Calculated properties

With DFT (LDA), we obtain for Mn3CuAs2 in P4mm, no. 99 (uniaxial strain ε = +3.6% along [110]) a density of states N(E) averaged over approximately EF ± 0.2 eV of 0.667 states/eV per atom, a spin polarization ratio near the Fermi energy of -34.24 % and a highest spin moment of any atom of 3.447 μ_B.
Calculations on MnFe2Ni in P3m1, no. 156 with WC (remark: doubtful) yield a density of states N(E) averaged over approximately EF ± 0.2 eV of 1.271 states/eV per atom, an average Fermi velocity of 2.532 10⁵ m/s, a spin polarization ratio near the Fermi energy of -8.27 % and a highest spin moment of any atom of 2.002 μ_B.
Calculations on HfNb2N3 in P-3m1 (on the lattice of HfZr2N3) with DFT (PBE) yield a density of states N(E) averaged over approximately EF ± 0.2 eV of 0.459 states/eV per atom.
Calculations on Mn6AlGaC2 in Fm-3m, no. 225 (without spin polarization) with WC yield a density of states N(E) averaged over approximately EF ± 0.2 eV of 1.824 states/eV per atom.
With LAK, we obtain for Co2C in Pnnm (+4.5% shear strain between [001] and [010]) a density of states N(E) averaged over approximately EF ± 0.2 eV of 0.884 states/eV per atom.
With DFT (PBE), we obtain for CrCoNi2B4 in Pm, no. 6 a density of states N(E) averaged over approximately EF ± 0.2 eV of 0.514 states/eV per atom.
With DFT (PBE), we obtain for Rh2CdGe3 in Fmm2 a density of states N(E) averaged over approximately EF ± 0.2 eV of 0.459 states/eV per atom.
Calculations on B2 LuAu (+2% (001) biaxial strain) with DFT (LDA) (remark: doubtful: the k-mesh, or the interpolation on it, may be too coarse) yield a density of states N(E) averaged over approximately EF ± 0.2 eV of 0.500 states/eV per atom.
With DFT (r2SCAN), we obtain for breithauptite (nickel monoantimonide) in P63/mmc, no. 194 (uniaxial strain ε = +1% along [0001]) a density of states N(E) averaged over approximately EF ± 0.2 eV of 0.442 states/eV per atom, an average Fermi velocity of 6.712 10⁵ m/s, an energy difference ΔE with respect to the unstrained lattice of 0.632 meV/atom and a uniaxial normal stress (compression negative) of 1.466 GPa.
With DFT (LDA), we obtain for WMo3N4 in P-6m2, no. 187 (+3% uniaxial deformation along [1-100], cell otherwise fixed) a density of states N(E) averaged over approximately EF ± 0.2 eV of 0.379 states/eV per atom, an energy difference ΔE with respect to the unstrained lattice of 17.38 meV/atom and a uniaxial normal stress (compression negative) of 18.75 GPa.
Calculations on ThCr2Si2-type LaPd2As2 with DFT (r2SCAN) yield a density of states N(E) averaged over approximately EF ± 0.2 eV of 0.311 states/eV per atom.
With PBE+D3, we obtain for lutetium disilicide in P6/mmm, no. 191 (+0.5% (0001) biaxial strain) a density of states N(E) averaged over approximately EF ± 0.2 eV of 0.538 states/eV per atom, an average Fermi velocity of 6.990 10⁵ m/s, an energy difference ΔE with respect to the unstrained lattice of 0.268 meV/atom and a mean in-plane normal stress in the tension-positive convention of 0.877 GPa.
With DFT (PBE), we obtain for TaCrN2 in Imm2, no. 44 (at the lattice parameters of TaWN2) a density of states N(E) averaged over approximately EF ± 0.2 eV of 0.533 states/eV per atom, an average Fermi velocity of 1.945 10⁵ m/s, a spin polarization ratio near the Fermi energy of 77.93 % and a highest spin moment of any atom of 1.160 μ_B.
Calculations on Sr2NbRuO6 in I4/m, no. 87 with DFT (PBEsol) yield a density of states N(E) averaged over approximately EF ± 0.2 eV of 0.333 states/eV per atom, a spin polarization ratio near the Fermi energy of -74.78 % and a highest spin moment of any atom of 0.575 μ_B.
Calculations on Co3Pt in Pm-3m, no. 221 (at 10 gigapascals) with DFT (LDA) yield a density of states N(E) averaged over approximately EF ± 0.2 eV of 1.288 states/eV per atom, an average Fermi velocity of 3.249 10⁵ m/s, a spin polarization ratio near the Fermi energy of -46.29 % and a highest spin moment of any atom of 1.598 μ_B.
Calculations on tetragonal WSi2 in I4/mmm with WC (remark: doubtful) yield a density of states N(E) averaged over approximately EF ± 0.2 eV of 0.085 states/eV per atom.
With DFT (PBEsol), we obtain for TiInO3 in R3c a density of states N(E) averaged over approximately EF ± 0.2 eV of 0.552 states/eV per atom.
Calculations on NiAuPd2In2 in P3m1 (on the lattice of NiAuCu2In2) with WC yield a density of states N(E) averaged over approximately EF ± 0.2 eV of 0.410 states/eV per atom.
With DFT (LDA), we obtain for HfZrCN in R3m, no. 160 a density of states N(E) averaged over approximately EF ± 0.2 eV of 0.238 states/eV per atom and an average Fermi velocity of 8.541 10⁵ m/s.
With PW91, we obtain for CsCl-type PdAl a density of states N(E) averaged over approximately EF ± 0.2 eV of 0.315 states/eV per atom and an average Fermi velocity of 10.54 10⁵ m/s.
Calculations on Fe6CoPt in P4/mmm, no. 123 ((001) plane strained biaxially by +1%, remaining dimensions unchanged) with DFT (PBEsol) yield a density of states N(E) averaged over approximately EF ± 0.2 eV of 0.623 states/eV per atom, a spin polarization ratio near the Fermi energy of -41.45 %, a highest spin moment of any atom of 2.718 μ_B and a mean in-plane normal stress in the tension-positive convention of 4.252 GPa.
Calculations on CoNi3Ge2Si2 in Pm, no. 6 (under +6.75% shear between [001] and [010]) with r2SCAN+SOC yield a density of states N(E) averaged over approximately EF ± 0.2 eV of 0.279 states/eV per atom.
With optB88-vdW, we obtain for TaAg in P4/nmm (+3% shear strain between [110] and [001]) a density of states N(E) averaged over approximately EF ± 0.2 eV of 0.793 states/eV per atom, an average Fermi velocity of 4.204 10⁵ m/s, an energy difference ΔE with respect to the unstrained lattice of 4.155 meV/atom and a σ_shear of 2.399 GPa.
With DFT (PBE), we obtain for TbN in Fm-3m (remark: doubtful) a density of states N(E) averaged over approximately EF ± 0.2 eV of 1.038 states/eV per atom and a spin polarization ratio near the Fermi energy of -93.47 %.